Calculations on Zr4NiCu (space group I422) with WC (remark: doubtful: it includes the strain energy of another functional's geometry) yield a formation energy from the elements of -0.24 eV per atom.
Calculations on Ca2PtNi3 (space group R-3m) with DFT-LDA yield a volume of 15.1 Å3/atom.
Calculations on Pd4Cu (space group Fmmm) with r2SCAN meta-GGA yield a volume of 14.3 Å3/atom.
With r²SCAN+rVV10, we obtain for W2TiMoTe8 (space group P-6m2) (+1.5% [11-20] uniaxial strain) a volume of 26.4 Å3/atom.
With DFT (PBEsol), we obtain for Sc4SnO2Se (space group P-6m2) an electrical resistivity at 300 K of 30.3 μΩ-cm.
Calculations on Mg4ZnS2Se3 (space group Imm2) (+1.5% biaxial strain in the (001) plane, other dimensions held) with r2SCAN meta-GGA yield a total (electronic + ionic) dielectric constant of 7.3.
With PET-OMat-S (machine-learned potential), we obtain for BaMg2Cu2 (space group I4/mmm) a lowest zone-centre optic mode frequency (negative when imaginary) of 90.66 cm^-1.
Calculations on SrCa2Ga (space group P4/mmm) with PET-OMat-S (machine-learned potential) (remark: without LO-TO splitting) yield a top zone-centre optical mode of 160 cm^-1.
Calculations on NbCu2Al3 (space group P4/mmm) with DFT (PBEsol) yield a lowest zone-centre optic mode frequency (negative when imaginary) of 106.5 cm^-1.
With r2SCAN meta-GGA, we obtain for Ga3N2Sb (space group Cm) a highest zone-center phonon frequency of the computed cell of 772.9 cm^-1.
Calculations on PdNiGe (space group P4/nmm) with DFT (PBEsol) yield an electrical resistivity at 300 K of 11.9 μΩ-cm.
With r²SCAN+SOC, we obtain for BaZn2AlGe (space group Fmm2) a density of states within about 0.4 eV of the Fermi energy of 0.302 states/eV per atom.
With MACE-MPA-0 (machine-learned potential), we obtain for MoAu6Zn (space group P4/mmm) a c44 of 33.00 GPa, a Poisson's ratio ν_H in the Hill approximation of 0.413, a longitudinal sound velocity v_l (polycrystalline) of 3.186 km/s, a v_t (polycrystal) of 1.224 km/s and a Debye characteristic temperature from elastic data of 159.4 K.
Calculations on Ba2PtCuSb2 (space group P-6m2) with DFT (PBEsol) yield a formation energy from the elements of -0.82 eV per atom.
With HSE06 hybrid DFT, we obtain for Cu2InGaO4 (space group P2/m) a calculated energy band gap of 1.98 eV.
Calculations on BaCa2Br6 (space group P-31m) with r2SCAN meta-GGA (remark: without LO-TO splitting) yield a top zone-centre optical mode of 210 cm^-1.